First-principles data

## heterobilayer with GaS on top of polar CuGaP₂Se₆, √3×√3-on-1×1 heterostructure, rotation angle θ = 30°, misfit strain in the polar layer, which is polarized away from the GaS on its Cu-free side
HSE06 on r2SCAN+rVV10 geometries results
remark: not checked against measurements
valence band offset (GaS's edge minus the polar layer's): -0.529 eV
valence band edge of GaS relative to the vacuum below the polar layer: -6.325 eV

## single H-MoTe₂ sheet lying on a polar single sheet of CuBiP₂S₆, √3×√3 on 1×1 cells, rotated by 30°, the polar layer strained to fit, the polar layer's dipole towards H-MoTe2, which lies on its side with the Cu
HSE06 on r2SCAN+rVV10 geometries results
remark: not checked against measurements
valence band offset (H-MoTe2's edge minus the polar layer's): 1.113 eV
valence band edge of H-MoTe2 relative to the vacuum below the polar layer: -5.566 eV
conduction band offset (H-MoTe2's edge minus the polar layer's): -0.203 eV
conduction band edge of H-MoTe2 relative to the vacuum below the polar layer: -4.027 eV

## monolayer GaSe-type AlS on a polar monolayer of α-In2Se3-type Ga2S3, 1×1 on 1×1 cells, the polar layer strained to fit, the polar layer's dipole away from GaSe-type AlS, which lies on its sixfold side
rev-vdW-DF2 results
remark: not checked against measurements
valence band offset (GaSe-type AlS's edge minus the polar layer's): 0.469 eV
valence band edge of GaSe-type AlS relative to the vacuum below the polar layer: -4.962 eV
conduction band offset (GaSe-type AlS's edge minus the polar layer's): 0.847 eV
conduction band edge of GaSe-type AlS relative to the vacuum below the polar layer: -2.873 eV